PBEsol predicts that Li4RhH4(001) in I4/m, #87 (thickness t = 6.0 Å) has a theoretical band gap of 0.00 eV.

PBE gives Mg3F2Br4(100) in I4/mmm, #139 (thickness t = 3.9 Å) a theoretical smallest direct gap of 2.425 eV.

WC gives a neutral missing hafnium atom in Hf2S in P63/mmc, #194 (cell size N_atoms = 24) (remark: doubtful) a density of states within about 0.4 eV of the Fermi level of 0.516 states/eV per atom.

PBE gives In4AlGaP3As3 in Cm, #8 a mean distance from Ga to its 4 nearest neighbours of 2.501 Å and a mean distance from Al to its 4 nearest neighbours of 2.474 Å.

LDA predicts that Ti3CN2(001) in I4/mmm, #139 (thickness t = 19.1 Å) has a work function of 3.36 eV.

PBE gives In2AlGaO6 in R3 (remark: doubtful: it includes the strain energy of another functional's geometry) an energy of formation of -1.92 eV/atom.

HSEsol gives the (110) surface of zinc-blende AlAs in F-43m (10.0 Å film) a theoretical band gap of 1.44 eV. As measured, bulk AlAs (F-43m) has a band gap of 2.23 eV.

r2SCAN gives PtCu(100) in C2/m, #12 (thickness t = 6.6 Å) a density of states within about 0.2 eV of the Fermi level of 0.817 states/eV per atom.